Simulation summary

compound	symmetry	functional	crystal density [g/cm^3]
Cs2CrTiCl6	C2/m, #12	r2SCAN+U	3.32